Simulation summary

* ZrHfO4 (Pc), H(i)–Sr(Hf) pair, polar orthorhombic phase, Hf and Zr in alternate (001) planes, charge 0, spin 1/2, about C1 symmetry, nucleus: Zr with 7 O at 2.02 to 2.31 Å, 2.1 Å from the atom with the most spin: r2SCAN on HSE06 geometries (remark: this charge is never the stable one; the isotropic part lacks core polarization; in a test radical the isotropic part was over 25% off the all-electron value) ⁹¹Zr anisotropic hyperfine coupling constant b (A∥ = a + 2b) 0.76 MHz